DFT results

At the revPBE level, Tl3NbSe4 (thallium niobium selenide) [I-43m] (remark: doubtful) shows a harmonic average of the effective mass of holes over crystal directions of 1.112 mₑ. At the DFT (PBEsol) level, In2GaAlO6 (indium gallium aluminum oxide) [Cm] (remark: doubtful) shows a harmonic average of the effective mass of holes over crystal directions of 2.041 mₑ. According to mBJ, Hf3ZrO8 (hafnium zirconium oxide) [I-42m] (ε_[001] = -3%, uniaxial) (remark: doubtful) has a harmonic average of the effective mass of holes over crystal directions of 1.605 mₑ. According to r2SCAN meta-GGA, Hf3SnO8 (hafnium tin oxide) [Amm2] has a harmonic average of the effective mass of holes over crystal directions of 1.530 mₑ. At the PBE+D3(BJ) level, AuGaF4 (gold gallium fluoride) [Cmmm] (remark: doubtful: the gap is so narrow that the bands may be inverted) shows a harmonic average of the effective mass of holes over crystal directions of 1.984 mₑ. According to PBE+rVV10L, Sn2Ge2Se3Te [Pm] has a harmonic average of the effective mass of holes over crystal directions of 0.294 mₑ. According to DFT-LDA, 2H-SiC [P63mc] (+2.25% shear strain between [1-100] and [0001]) has a harmonic average of the effective mass of holes over crystal directions of 0.703 mₑ. Experiment gives unstrained SiC (4H, P63mc) a hole mass of 1 m_e (density-of-states). According to r2SCAN meta-GGA, BaSrZrHfO6 [F-43m] (remark: doubtful) has a harmonic average of the effective mass of holes over crystal directions of 1.262 mₑ. According to DFT (PBE), WMoSe4 (tungsten molybdenum selenide) [Pmmn] ((010) plane strained biaxially by +0.5%) has a harmonic average of the effective mass of holes over crystal directions of 0.826 mₑ. According to SCAN, Zn2SeTe [Pm] ((001) plane strained biaxially by -2.25%) has a harmonic average of the effective mass of holes over crystal directions of 0.243 mₑ. At the DFT (PBE) level, KBaI3 [R-3] shows a harmonic average of the effective mass of holes over crystal directions of 1.361 mₑ and an energy difference ΔE with respect to the P4/mbm phase of -69.25 meV atom⁻¹. According to DFT (PBE), K2GeBr6 [P4/mnc] (remark: doubtful) has a harmonic average of the effective mass of holes over crystal directions of 1.342 mₑ.